Calculated properties

In-Ga-Zn oxide (amorphous, 1:4:1 metal atomic ratio), Ga atom (bonded to 5 O; to 4 O without the defect; 3.68 Å from the defect) at an O vacancy (charge 0; the missing O was bonded to 3 Ga; nearest metals Ga at 1.4 Å, Ga at 1.7 Å, Ga at 2.0 Å, Ga at 3.3 Å and Ga at 3.7 Å) / r²SCAN (remark: such values missed their lab check; a learned potential made the glass; includes a lasting rearrangement of the glass) / gallium-71 quadrupolar coupling C_Q -11.7 MHz / electric-field-gradient (EFG) asymmetry η 0.26
non-crystalline Ga-Zn oxide of metal composition Ga:Zn = 5:1, Ga atom (bonded to 4 O; 2.53 Å from the defect) at interstitial H (charge +1; as a hydroxyl; nearest metals Ga at 2.4 Å, Ga at 2.4 Å, Ga at 2.4 Å, Ga at 2.5 Å and Ga at 2.9 Å) / LAK on r²SCAN geometries (remark: such values missed their lab check; a learned potential made the glass) / gallium-71 quadrupolar coupling C_Q -8.4 MHz
non-crystalline In-Ga oxide of metal composition In:Ga = 1:2, Ga atom (bonded to 4 O; 3.35 Å from the defect) at interstitial H (charge +1; as a hydroxyl; nearest metals Ga at 2.3 Å, Ga at 2.7 Å, In at 2.7 Å, Ga at 2.8 Å and Ga at 2.9 Å) / LAK on r²SCAN geometries (remark: such values missed their lab check; a learned potential made the glass; includes a lasting rearrangement of the glass) / gallium-71 quadrupolar coupling C_Q -8.8 MHz
non-crystalline In-Ga oxide of metal composition In:Ga = 1:5, Ga atom (with a share of the trapped electrons; neighbours O at 1.86, 1.88 and 1.92 Å; nearest metal Ga at 2.59 Å; 1.59 Å from the defect) at an O vacancy (charge 0; the missing O was bonded to 3 Ga; nearest metals Ga at 1.4 Å, Ga at 1.6 Å, Ga at 2.8 Å, Ga at 3.2 Å and Ga at 3.4 Å) / HSE06 on r²SCAN geometries (remark: such values missed their lab check; a learned potential made the glass; the sign means little, as η is near 1) / gallium-71 quadrupolar coupling C_Q 11.4 MHz / electric-field-gradient (EFG) asymmetry η 0.80